Calculated properties

Formula, Space group, Case, Method, Remark, Result
(1 0 0) Si₅C surface, I4̄m2, 7.1 Å film with H-terminated surfaces, PBEsol, doubtful: the gap is so narrow that the bands may be crossed or inverted, theoretical smallest valence-to-conduction band gap at the same k-point 0.041 eV
Fe₃PtNi₂, C2/m, -, MACE-MPA-0 (machine-learned potential), -, volume per atom 12.3 Å³ per atom